Simulation summary

monolayer H-MoTe2 on a polar monolayer of CuBiP2S6, √3×√3 on 1×1 cells, rotated by 30°, the polar layer strained to fit, the polar layer's dipole away from H-MoTe2, which lies on its side without the Cu | r2SCAN+rVV10 (remark: not checked against measurements) | valence band offset (H-MoTe2's edge minus the polar layer's) 1.197 eV | valence band edge of H-MoTe2 relative to the vacuum below the polar layer -4.794 eV | conduction band offset (H-MoTe2's edge minus the polar layer's) 0.080 eV | conduction band edge of H-MoTe2 relative to the vacuum below the polar layer -3.608 eV
monolayer ZrS₂ supported by a polar CuBiP₂S₆ monolayer, √3×√3 on 1×1 cells, rotated by 30°, the polar layer strained to fit, the polar layer's dipole away from ZrS2, which lies on its side without the Cu | r2SCAN+rVV10 (remark: not checked against measurements) | valence band offset (ZrS2's edge minus the polar layer's) -0.362 eV | valence band edge of ZrS2 relative to the vacuum below the polar layer -6.484 eV | conduction band offset (ZrS2's edge minus the polar layer's) -1.124 eV | conduction band edge of ZrS2 relative to the vacuum below the polar layer -4.947 eV